First-principles data

| crystal | space group | functional | result |
|---|---|---|---|
| Al₃PtCa₃Si₂ | P6̄2m, hexagonal | r²SCAN | bare Drude plasma energy 3.31 eV; lowest of the three principal unscreened plasma energies 2.83 eV; lowest plasmon energy 14.07 eV; percentage of solar radiation absorbed by an opaque slab 50 %; visible transmittance T_vis at a film thickness of 10 nm 22 %; energy width ΔE of the hyperbolic window 0.00 eV |
| Zr2Nb | C2/m | r²SCAN | bare Drude plasma energy 4.03 eV; lowest of the three principal unscreened plasma energies 3.62 eV; lowest plasmon energy 17.61 eV; −Re(ε)/Im(ε) at a wavelength of 633 nm 0.25; percentage of solar radiation absorbed by an opaque slab 35 %; visible transmittance T_vis at a film thickness of 10 nm 25 % |
| Cu₄PtLa | P6̄m2, hexagonal | r²SCAN | bare Drude plasma energy 4.26 eV; lowest of the three principal unscreened plasma energies 3.41 eV; lowest plasmon energy 11.20 eV; −Re(ε)/Im(ε) at a wavelength of 633 nm 0.39; percentage of solar radiation absorbed by an opaque slab 35 %; visible transmittance T_vis at a film thickness of 10 nm 33 % |
| Y₄AsTe₂Se | P2/m, monoclinic | r2SCAN+rVV10 | bare Drude plasma energy 3.50 eV; lowest of the three principal unscreened plasma energies 2.69 eV; lowest plasmon energy 16.37 eV; −Re(ε)/Im(ε) at a wavelength of 633 nm 0.03; percentage of solar radiation absorbed by an opaque slab 54 %; visible transmittance T_vis at a film thickness of 10 nm 64 % |
| Al₄CuCo₃ | P4/mmm, tetragonal | r²SCAN | bare Drude plasma energy 3.96 eV; −Re(ε)/Im(ε) at a wavelength of 633 nm 0.15; percentage of solar radiation absorbed by an opaque slab 44 %; visible transmittance T_vis at a film thickness of 10 nm 34 %; average imaginary part of the interband relative permittivity (800–2500 nm) 34 |
| AgY₂C | R3̄m, rhombohedral | r²SCAN | bare Drude plasma energy 3.61 eV; lowest of the three principal unscreened plasma energies 2.83 eV; lowest plasmon energy 12.08 eV; percentage of solar radiation absorbed by an opaque slab 53 %; visible transmittance T_vis at a film thickness of 10 nm 29 %; energy width ΔE of the hyperbolic window 0.00 eV |
| Zn₄PdCa₂Ge₃ | P4̄m2, tetragonal | r²SCAN | bare Drude plasma energy 4.21 eV; lowest of the three principal unscreened plasma energies 2.94 eV; lowest plasmon energy 13.69 eV; percentage of solar radiation absorbed by an opaque slab 47 %; visible transmittance T_vis at a film thickness of 10 nm 23 %; energy width ΔE of the hyperbolic window 0.00 eV |
| Ru₅Ta₄Sc | P4/mmm, tetragonal | r²SCAN | bare Drude plasma energy 4.33 eV; lowest of the three principal unscreened plasma energies 2.68 eV; lowest plasmon energy 15.75 eV; percentage of solar radiation absorbed by an opaque slab 44 %; visible transmittance T_vis at a film thickness of 10 nm 20 %; energy width ΔE of the hyperbolic window 0.00 eV |
| AlZnPt₂Ca | I4̄m2, tetragonal | r²SCAN | bare Drude plasma energy 5.95 eV; lowest plasmon energy 11.82 eV; −Re(ε)/Im(ε) at a wavelength of 633 nm 0.48; percentage of solar radiation absorbed by an opaque slab 34 %; visible transmittance T_vis at a film thickness of 10 nm 34 %; energy width ΔE of the hyperbolic window 0.00 eV |
| Zr₅Y | Cm, monoclinic | r²SCAN | bare Drude plasma energy 3.03 eV; lowest of the three principal unscreened plasma energies 2.76 eV; lowest plasmon energy 9.33 eV; −Re(ε)/Im(ε) at a wavelength of 633 nm 0.11; percentage of solar radiation absorbed by an opaque slab 38 %; visible transmittance T_vis at a film thickness of 10 nm 17 % |
| PaCr2B6 | Immm | r²SCAN | bare Drude plasma energy 3.62 eV; lowest of the three principal unscreened plasma energies 2.72 eV; lowest plasmon energy 21.19 eV; −Re(ε)/Im(ε) at a wavelength of 633 nm 0.02; percentage of solar radiation absorbed by an opaque slab 42 %; visible transmittance T_vis at a film thickness of 10 nm 24 % |
| ZrNbRu2 | P4/mmm | r²SCAN | bare Drude plasma energy 4.93 eV; lowest of the three principal unscreened plasma energies 4.69 eV; lowest plasmon energy 11.42 eV; percentage of solar radiation absorbed by an opaque slab 42 %; visible transmittance T_vis at a film thickness of 10 nm 16 %; energy width ΔE of the hyperbolic window 0.00 eV |